the gas-phase abstraction SiH3N(CH3)2 + O → SiH3N(CH2)(CH3) + OH by transition-state theory with Eckart tunneling on PW6B95-D3(BJ)//ωB97X-D3(BJ) -> log₁₀ of the rate coefficient in cm³ molecule⁻¹ s⁻¹ at 100 °C in the high-pressure limit -9.6, log₁₀ of the rate coefficient in cm³ molecule⁻¹ s⁻¹ at 200 °C in the high-pressure limit -9.9, log₁₀ of the rate coefficient in cm³ molecule⁻¹ s⁻¹ at 300 °C in the high-pressure limit -10.2, log₁₀ of the rate coefficient in cm³ molecule⁻¹ s⁻¹ at 400 °C in the high-pressure limit -10.4
BN (F-43m), vanadium (V, which isn't a vacancy) on B's site, charge 0, spin 1, about Td symmetry, nucleus: V with 4 N at 1.83 Å, part of the defect and with the most spin by r2SCAN on HSE06 geometries (remark: transition-metal guests' couplings missed their lab check; the orbital term is left out, and may be large) -> vanadium-51 axial hyperfine parameter b (with A∥ = a + 2b) 0.00 MHz